First-principles data

According to rVV10, a free-standing 2D crystal of ClSV in C2/m (2-layer slab) has a workfunction of 5.49 eV.

According to DFT (r2SCAN), the (001) surface of Sc2InN3 in P4/nmm (13.6 Å film) has a calculated direct gap Eg,dir of 0.667 eV.

At the BLYP level, As substituting for N (site 3 of 3) in Ti4VC2N3 in R3m (1 in 12) shows a density of electronic states g(E) within roughly 0.4 eV on either side of the Fermi level of 0.398 states/eV per atom.

At the hybrid DFT (HSE06) level, AlGaIn2P3Sb in Pm shows a D_calc of 4.482 g/cm3, an average nearest-neighbor distance of 2.446 Å, a length of lattice vector a of 7.158 Å, a length of lattice vector b of 4.139 Å, a cell length c of 7.177 Å and a β (conventional cell) of 109.5 °.

At the HSE12 level, the (100) surface of KLiZnTe2 in C2/m (12.0 Å film) shows a valence band maximum below the vacuum level of 4.81 eV.

According to HISS, the (100) surface of HfVGa in P4/nmm (9.2 Å film) has a workfunction of 3.84 eV.

According to TM, a neutral Hg monovacancy (V_Hg) (site 3 of 3) in BeCdHg6Se8 in P-42m (32 atoms per supercell, pure elements as reference) (remark: doubtful: it includes the strain energy of another functional's geometry) has a defect formation enthalpy ΔHf of 1.53 eV.

According to hybrid DFT (HSE06), Al2CaGePd in Fmm2 has a volume per atom of 19.0 A^3/atom.

At the vdW-DF3-opt2 level, the (110) surface of Ti2FePtSb2 in I-42d (6.4 Å film) shows a valence band maximum below the vacuum level of 4.66 eV.

According to DFT (r2SCAN), a (100)-oriented slab of CoGaPtTi (approximately 10 Å thick) has a workfunction of 4.37 eV.

At the r²SCAN+D3(BJ)-ATM level, an As atom occupying an O lattice site (As_O) in CaO (1-in-16 replacement) shows a total spin moment per cell of 1 μB and a highest spin magnetic moment among all atomic sites of 0.465 μB.

At the AM05 level, an In atom occupying a Mg lattice site (In_Mg) (6-fold site) in Mg2Mo3O8 in P63mc (1-in-4 replacement) (remark: doubtful: it includes the strain energy of another functional's geometry) shows an energy of substitution of 3.02 eV.